Calculated properties

r²SCAN gives Hf$_{4}$TbN$_{6}$ (Cmcm, #63) (remark: 4f moments left out) a magnetic moment of 0.00 μB/atom.